Formula	Symmetry	Case	Method	Density of states within about 0.4 eV of the Fermi level [states/eV per atom]
Sn₃Si₃CGe₅	#8	P-for-Ge substitution (P_Ge) (site 1 of 5), on 1 of 15 sublattice sites	hybrid DFT (HSE06)	0.119
Ru₈Cr	#139	-	DFT (PBEsol)	1.152
HfTi5Ga6	Immm	-	hybrid DFT (HSE06)	0.476
AlNb₂TaB₈	#191	W-for-Ta substitution (W_Ta), on 1 of 4 sublattice sites	hybrid DFT (HSE06)	0.221
Rh₃W	#194	Ag-for-W substitution (Ag_W), on 1 of 6 sublattice sites	DFT (PBEsol)	0.820
TlLu₃C	#221	Cl-for-C substitution (Cl_C), on 1 of 8 sublattice sites	DFT (r2SCAN)	0.269
AuNiBa₂As₂	#187	-	DFT (r2SCAN)	0.530
Cu₇CaO₁₂	#204	neutral H interstitial (Hᵢ), 40-atom supercell	DFT (r2SCAN)	0.373